Computed values

According to PET-OMat-S (machine-learned potential), In3AlMo2Sc (space group Fmm2) has a volume of 19 Å³ per atom.

At the PET-MAD-S 1.6 (machine-learned potential) level, CrCo (space group Pnma) (at 10 GPa) shows a volume of 10 Å³ per atom.

At the mBEEF level, Mg4Pt2GaPb (space group P-6m2) shows a calculated band gap of 0.0 eV.

At the DFT-r2SCAN level, SnMg2SiN4 (space group I-42m) (+0.5% uniaxial strain along [001]) shows a volume of 12 Å³ per atom.

According to OFR2, FeNb6Sb2 (space group P-62m) (remark: doubtful: it includes the strain energy of another functional's geometry) has an energy of formation of -0.2 eV per atom.

At the DFT-PBEsol level, PbHgLa (space group P6_3mc) shows a volume of 28 Å³ per atom.

According to HSE06+D3(BJ), Pt2SnS3Se3 (space group P3m1) has a calculated band gap of 1.1 eV.

According to HISS, ZrMnCu2S4 (space group Fmm2) has a mean electron mass of 0.68 electron masses.

At the PET-OMat-S (machine-learned potential) level, Mn2SrTe3 (space group P-3m1) (remark: not the ground state) shows a bulk modulus of 41 GPa.

According to r2SCAN+SOC, Ca5Ag4Al (space group P4/mmm) (remark: doubtful) has a density of states within about 0.2 eV of the Fermi level of 0.661 states/eV per atom.

At the DFT-PBEsol level, In4AuAg (space group P-6m2) (remark: doubtful) shows a density of states within about 0.4 eV of the Fermi level of 0.305 states/eV per atom.

At the PET-OMat-S (machine-learned potential) level, Fe4CrV (space group F-43m) shows a shear modulus (Hill average) of 89.30 GPa, a Young's modulus (Hill average) of 220.6 GPa, an elastic constant C11 of 228.9 GPa, an elastic constant C12 of 93.60 GPa, an elastic constant C44 of 107.5 GPa and a Poisson's ratio (Hill average) of 0.235.